r²SCAN+rVV10 gives La4Zn3Sb8 (space group No. 121) a DOS(EF) of 0.21 per eV per atom.
DFT (r2SCAN) gives Ru5RhGa6 (space group Immm) a DOS(EF) of 0.76 per eV per atom.
r²SCAN+rVV10 gives AgTeSe4 (space group No. 13) a DOS(EF) of 0.35 per eV per atom.
DFT (r2SCAN) gives Sr2Mg3Si4 (space group No. 12) a DOS(EF) of 0.28 per eV per atom.
DFT (r2SCAN) predicts that Nb2Ru3Pd3 (space group Pmmm) has a DOS(EF) of 0.67 per eV per atom.
DFT (r2SCAN) predicts that La2Co2In2C (space group C2/m) has a DOS(EF) of 0.65 per eV per atom.
DFT (r2SCAN) gives Rb2CdPuO6 (space group No. 225) a DOS(EF) of 0.35 per eV per atom.
DFT (r2SCAN) predicts that Hf2Ni2Bi (space group No. 127) has a DOS(EF) of 0.34 per eV per atom.
DFT (r2SCAN) gives TaNbBeB (space group No. 38) a DOS(EF) of 0.36 per eV per atom.
DFT (r2SCAN) predicts that ScIr4B4 (space group No. 137) has a DOS(EF) of 0.42 per eV per atom.
DFT (r2SCAN) predicts that Er2Mg3Ru (space group No. 123) has a DOS(EF) of 0.41 per eV per atom.
DFT (r2SCAN) gives MoNi4Rh (space group C2/m) a DOS(EF) of 0.93 per eV per atom.
DFT (r2SCAN) gives MnPtRhO6 (space group P-31c) a DOS(EF) of 0.36 per eV per atom.
DFT (r2SCAN) predicts that VMnRuGe (space group No. 216) has a DOS(EF) of 0.14 per eV per atom.
DFT (r2SCAN) gives Y2CoGe2 (space group No. 12) a DOS(EF) of 0.54 per eV per atom.
DFT (r2SCAN) predicts that Co2NiIrAl4 (space group No. 166) has a DOS(EF) of 0.20 per eV per atom.
DFT (r2SCAN) gives Hf2NbC3 (space group No. 62) a DOS(EF) of 0.24 per eV per atom.
DFT (r2SCAN) predicts that MgCr2Pt9 (space group P4/mmm) has a DOS(EF) of 0.96 per eV per atom.
DFT (r2SCAN) gives Sr4Mg3Zn (space group P4/mmm) a DOS(EF) of 0.81 per eV per atom.
DFT (r2SCAN) predicts that TaCu2Zn (space group No. 99) has a DOS(EF) of 0.49 per eV per atom.
DFT (r2SCAN) gives MgZr6Bi2 (space group No. 189) a DOS(EF) of 0.60 per eV per atom.
DFT (r2SCAN) gives MgNi2In2 (space group No. 164) a DOS(EF) of 0.42 per eV per atom.
DFT (r2SCAN) predicts that Ba2CuZn (space group Amm2) has a DOS(EF) of 0.78 per eV per atom.
DFT (r2SCAN) predicts that EuPdCuP2 (space group No. 119) has a DOS(EF) of 0.37 per eV per atom.
DFT (r2SCAN) predicts that Ta5Nb2 (space group No. 139) has a DOS(EF) of 1.29 per eV per atom.
DFT (r2SCAN) predicts that Sr2Rh4GeSb3 (space group No. 115) has a DOS(EF) of 0.61 per eV per atom.
DFT (r2SCAN) predicts that Ca4CuIn3 (space group No. 123) has a DOS(EF) of 0.51 per eV per atom.
r²SCAN+rVV10 predicts that Rb4CePa3S12 (space group Im-3m) has a DOS(EF) of 0.34 per eV per atom.
DFT (r2SCAN) predicts that Pd2IrSe2 (space group No. 72) has a DOS(EF) of 0.35 per eV per atom.
DFT (r2SCAN) predicts that Sc4RhPd2Au (space group R-3m) has a DOS(EF) of 0.59 per eV per atom.
r²SCAN+U gives YNiO3 (space group R-3c) a DOS(EF) of 0.11 per eV per atom.
DFT (r2SCAN) predicts that CaLa3Pt2 (space group Pmc21) has a DOS(EF) of 0.87 per eV per atom.